Simulation summary

| compound | space group | system | theory | result |
|---|---|---|---|---|
| Mo5Si3 | P63/mcm | -3% uniaxial strain along [0001] | r2SCAN | density of electronic states g(E) within roughly 0.4 eV on either side of the Fermi level 0.740 states/eV per atom; E_strained − E_unstrained 15.32 meV per atom; uniaxial stress (tension positive) -11.42 GPa |
| tetragonal Lu₂NiGa₈ | #123 | - | PBE | a 4.230 Å; cell parameter along the c axis 10.94 Å |
| tetragonal PbSrZrSnO₆ | #123 | at 7.5 GPa | HSE06@PBE | theoretical VBM–CBM gap 4.18 eV |
| orthorhombic Ti₃NiSi₈ | #65 | - | PBEsol | volume per atom 15.3 Å³ per atom |